We ran HSE06 on r2SCAN geometries on an In atom (bonded to 6 O; to 5 O without the defect; 2.72 Å from the defect) at an O vacancy (charge +2; the missing O was bonded to 4 In; nearest metals In at 2.2 Å, In at 2.2 Å, In at 2.7 Å, In at 3.4 Å and In at 3.7 Å) in amorphous 4:1:1 indium-gallium-zinc oxide (remark: such values missed their lab check, which had only other elements; a learned potential made the glass; includes a lasting rearrangement of the glass; the sign means little, as η is near 1) and found that its quadrupole coupling C_Q of ¹¹⁵In is 346 MHz.

We ran r2SCAN on an In atom (bonded to 6 O; 3.02 Å from the defect) at interstitial H (charge -1; as a hydroxyl; nearest metals Zn at 2.4 Å, In at 2.6 Å, In at 2.6 Å, In at 3.0 Å and In at 3.0 Å) in amorphous In-Ga-Zn oxide (In:Ga:Zn = 4:2:3) (remark: such values missed their lab check, which had only other elements; a learned potential made the glass; it may ionize in a larger cell; metals trap two of the electrons, and in HSE06 such forms are almost never as stable as charge +1; includes a lasting rearrangement of the glass; the sign means little, as η is near 1) and found that its quadrupole coupling C_Q of ¹¹⁵In is -55 MHz and its field-gradient asymmetry η is 0.94.

We ran HSE06 on r2SCAN geometries on an In atom (with a share of the trapped electrons; neighbours O at 2.18, 2.20, 2.22 and 2.23 Å; nearest metal In at 3.09 Å; 2.04 Å from the defect) at an O vacancy (charge 0; the missing O was bonded to 3 In and 1 Zn; nearest metals In at 1.8 Å, In at 2.0 Å, Zn at 2.1 Å, In at 2.6 Å and Ga at 3.3 Å) in amorphous In-Ga-Zn oxide (In:Ga:Zn = 2:1:1) (remark: such values missed their lab check, which had only other elements; a learned potential made the glass) and found that its quadrupole coupling C_Q of ¹¹⁵In is 148 MHz and its field-gradient asymmetry η is 0.80.

When an In atom (bonded to 6 O at 2.12 to 2.32 Å) in amorphous 10:1:1 indium-gallium-zinc oxide (quenched sample no. 4, free of defects) is calculated with HSE06 on r2SCAN geometries (remark: such values missed their lab check, which had only other elements; a learned potential made the glass), the quadrupole coupling C_Q of ¹¹⁵In is -101 MHz.